DFT results

Crystal	System	Theory	Remark	Result
SiO2(101) (α-cristobalite) with 4.9 F nm⁻²	ligand transfer F* + CCl4 → Cl* + CFCl3, which hands Cl to a top Si atom (originally bonded to 3 O and 1 F), surface unit cell of 1.63 nm²	RPBE//r2SCAN+rVV10	not checked against measurements	adsorption energy of the unreacted molecule (negative = exothermic) 0.26 eV; E_rxn, isolated reactants to isolated products 0.30 eV; ΔE from separated reactants to adsorbed products, prior to desorption 0.53 eV; desorption energy (E_des) of the gas-phase product -0.23 eV
bare HfO2(-111) in the monoclinic phase	reaction SiH3(NSi2H6) → SiH3* + NSi2H6* (dissociative adsorption), 1.31 nm² surface cell	r2SCAN+rVV10	not checked against measurements	energy of adsorption of the unreacted species (exothermic taken as negative) -1.76 eV; reaction energy ΔE (separated reactants → product) -2.25 eV